According to r²SCAN+rVV10, a neutral Ni vacancy defect (Vac_Ni) (6-fold site) in La2Ni3Ga2 (P2_1/m) (28-atom supercell, elemental reference states) has a formation energy of 1.03 eV.
At the SCAN+rVV10 level, ScPt2Zn3 (P6/mmm) shows a density of states within about 0.4 eV of the Fermi level of 0.452 states/eV per atom.
According to HSE12s, ZrPd8 (Immm) has a computed band gap of 0.00 eV.
At the HSE12s level, a (010) slab of orthorhombic BeSiN2 (Pna2_1) (film 8.6 angstroms in thickness) shows an ionization energy of 7.28 eV.
At the HSE level, a Sc-for-Sn substitution (Sc_Sn) in Cu2ZnSnS4 (I-4) (substitution level 1/4) shows a computed widest gap near the Fermi level of 1.499 eV and a computed gap between filled and empty levels of 0.000 eV.
At the DFT-LDA level, neutral antisite P on the As sublattice (P_As) (next to 4 In) in In7GaP4As4 (Pmm2) (32-atom supercell, elemental reference states) (remark: doubtful: it includes the strain energy of another functional's geometry) shows a formation energy of 0.02 eV.
According to GW (G0W0@r²SCAN), Zn4As5P3 (P1) has an onset of strong absorption (10 per μm) of 2.714 eV, a reflectance at 589 nm of 29.53 %, a refractive index at 589 nm of 3.380, an extinction coefficient at 589 nm of 0.000, a refractive index at 193 nm of 2.307 and an extinction coefficient at 193 nm of 2.631.
At the PET-OMat-S (machine-learned potential) level, a Cu-for-Ni substitution (Cu_Ni) in Y2NiZn (Fm-3m) (substitution level 1/8) shows a substitution energy of 0.17 eV.